{"compound": "C40 TaSi2", "method": "WC", "formation energy per atom [eV atom⁻¹]": -0.54, "measured": "formation enthalpy = -116.8 kJ/mol"}